compound & symmetry & system & functional & remark & lowest principal value of the saddle's elastic dipole less the ground state's orientation average (positive if it expands the crystal) [eV] & middle principal value of the saddle's elastic dipole less the ground state's orientation average (positive if it expands the crystal) [eV] & highest principal value of the saddle's elastic dipole less the ground state's orientation average (positive if it expands the crystal) [eV] \\
\hline
rutile GeO2 & P42/mnm & Hf migration by the vacancy mechanism, path: the lowest for long-range travel along one line, on Ge's site, paired with a vacancy of Ge, charge -4 & DFT (PBEsol) & a rival form or path lies close; not checked against measurements & -9.8 & -2.7 & 21.9 \\
sapphire (alumina) & - & platinum interstitial migration, path: the lowest for long-range travel, charge +2 & HSE06 hybrid DFT & a change of spin could lower the barrier; a rival form or path lies close; the supercell may bias an open shell's anisotropy; not checked against measurements & -4.0 & 7.0 & 27.0 \\